Simulation summary

At the r2SCAN level, Zn5RhY6 (No. 65) shows a lattice constant a of 4.994 Å, a lattice constant b of 14.97 Å, a lattice constant c of 7.085 Å, a density of 6.038 g/cm³, a mean distance to the nearest neighbour of 3.021 Å and a shortest distance between two atoms of 2.993 Å. According to r2SCAN, substitutional zinc on the aluminum site (Zn_{Al}) (6-fold site) in brownmillerite Al2Ca2O5 (site fraction 1/8) has a lattice constant a of 14.45 Å, a lattice constant b of 5.491 Å, a lattice constant c of 5.210 Å, a mean distance from the doped site to its 6 nearest neighbours of 2.071 Å and a change in volume per atom of 1.806 %. At the r2SCAN level, substitutional platinum on the sodium site (Pt_{Na}) in BiAg2NaBr6 (No. 146) (site fraction 1/4) shows a lattice constant a of 7.201 Å and a change in volume per atom of -1.987 %. At the r2SCAN+D3(BJ) level, substitutional cadmium on the indium site (Cd_{In}) (site 3 of 5) in Ga3In5Se5S3 (No. 8) (20% Cd substitution) shows a lattice constant a of 32.73 Å, a lattice constant b of 3.905 Å, a lattice constant c of 6.756 Å, a mean distance from the doped site to its 4 nearest neighbours of 2.571 Å and a change in volume per atom of -0.419 %. At the r2SCAN level, Ca2Pt3PdAl4 (P-4m2) shows a lattice constant a of 4.311 Å and a lattice constant c of 10.07 Å. At the r2SCAN level, Al2Ti (No. 139) shows a lattice constant a of 2.934 Å and a lattice constant c of 11.09 Å. At the r2SCAN level, NiCo2Fe5 (No. 160) shows a lattice constant a of 4.014 Å and a lattice constant c of 19.71 Å. According to r2SCAN, substitutional arsenic on the sulfur site (As_{S}) (site 2 of 6) in AgP2BiS6 (No. 2) (site fraction 1/24) has a lattice constant a of 6.497 Å, a lattice constant b of 7.400 Å, a lattice constant c of 9.818 Å, a mean distance from the doped site to its nearest neighbour of 2.285 Å and a change in volume per atom of 1.453 %. At the r2SCAN level, Nb2MnTi7Hf2N12 (No. 107) (middle pair) shows a lattice constant a of 6.128 Å, a lattice constant c of 26.03 Å and a shortest distance between the two Mn atoms of 4.333 Å. At the r2SCAN level, substitutional gallium on the mercury site (Ga_{Hg}) in Hg2As3Br (No. 15) (site fraction 1/12) shows a lattice constant a of 8.155 Å, a lattice constant b of 9.401 Å, a lattice constant c of 8.268 Å, a mean distance from the doped site to its 2 nearest neighbours of 2.526 Å and a change in volume per atom of -0.050 %. According to HSE06, Na2RbCsS2 (No. 99) has a lattice constant a of 4.758 Å, a lattice constant c of 7.760 Å, a density of 3.104 g/cm³, a mean distance to the nearest neighbour of 3.058 Å and a mean distance from S to its 4 nearest neighbours of 2.834 Å. At the HSE06 level, Mg2Cd2SSe3 (No. 8) shows a lattice constant a of 7.347 Å, a lattice constant b of 4.241 Å, a lattice constant c of 13.73 Å, a density of 4.211 g/cm³, a mean distance to the nearest neighbour of 2.558 Å and a mean distance from Cd to its 4 nearest neighbours of 2.618 Å.